Calculated properties

Crystal  Space group  Functional  Result
V4Ir5Al  P4/mmm  r²SCAN  average QTAIM atomic volume of V 9.1 Å3; average QTAIM atomic volume of Ir 19.3 Å3; average QTAIM atomic volume of Al 4.2 Å3
CaReO3  Imm2  r²SCAN  average QTAIM atomic volume of Ca 12.5 Å3; average QTAIM atomic volume of Re 16.0 Å3; average QTAIM atomic volume of O 16.7 Å3
YMn4Ga4Al4  I4/mmm  r²SCAN  average QTAIM atomic volume of Y 15.5 Å3; average QTAIM atomic volume of Mn 15.7 Å3; average QTAIM atomic volume of Ga 18.4 Å3; average QTAIM atomic volume of Al 12.7 Å3
Cs2MgCrS4  Fddd  r2SCAN+rVV10  average QTAIM atomic volume of Cs 39.6 Å3; average QTAIM atomic volume of Mg 6.0 Å3; average QTAIM atomic volume of Cr 10.5 Å3; average QTAIM atomic volume of S 37.5 Å3
La2CdO2Se2  P42/nmc  r²SCAN  average QTAIM atomic volume of La 19.9 Å3; average QTAIM atomic volume of Cd 21.6 Å3; average QTAIM atomic volume of O 13.3 Å3; average QTAIM atomic volume of Se 34.0 Å3
Mg4Bi  I4/m  r²SCAN  average QTAIM atomic volume of Mg 16.2 Å3; average QTAIM atomic volume of Bi 55.0 Å3
RhIr  C2/m  r²SCAN  average QTAIM atomic volume of Rh 13.2 Å3; average QTAIM atomic volume of Ir 14.7 Å3
TaV2Ir  P42/mmc  r²SCAN  average QTAIM atomic volume of Ta 14.1 Å3; average QTAIM atomic volume of V 11.0 Å3; average QTAIM atomic volume of Ir 23.1 Å3